{"formula": "tin lead chloride SnPbCl₄", "sg": "P2/m, monoclinic", "xc": "rev-vdW-DF2", "theoretical direct band gap [eV]": 2.490}
{"formula": "tin carbide SnC", "sg": "P6₃/mmc, hexagonal", "xc": "PBE+D3(BJ)", "theoretical direct band gap [eV]": 1.055}
{"formula": "Sn₂GeSeTe₂", "sg": "P-3m1, trigonal", "case": "biaxial ε∥ = +1.6%, (0001) plane", "xc": "PET-OMAD-S (machine-learned potential)", "volume per atom [Å3/atom]": 27.9}
{"formula": "tin magnesium oxide SnMgO₂", "case": "isolated sheet, biaxial strain ε∥ = -2%", "xc": "r2SCAN meta-GGA", "remark": "doubtful", "directionally averaged hole effective mass (harmonic mean) [m_0]": 1.588}
{"formula": "SnPtSe4", "case": "sheet", "xc": "HSE06 hybrid DFT", "ionisation energy [eV]": 6.12}
{"formula": "Li₂GeO₃", "sg": "Cmc2₁, orthorhombic", "case": "biaxial ε∥ = +1%, (010) plane", "xc": "DFT (PBE)", "electron effective mass m* [m_0]": 0.53}
{"formula": "CsKCa2As2", "sg": "Pmmm", "xc": "DFT-LDA", "remark": "without LO-TO splitting", "maximum zone-center phonon frequency (no LO-TO splitting) [cm^-1]": 215}
{"formula": "ordered Sn₀.₁Si₀.₉", "sg": "I-4m2, tetragonal", "case": "uniaxial [001] strain of -0.5%", "xc": "DFT (PBEsol)", "strain energy per atom [meV per atom]": 0.181, "longitudinal stress in uniaxial tension (+) or compression (−) [GPa]": -0.535}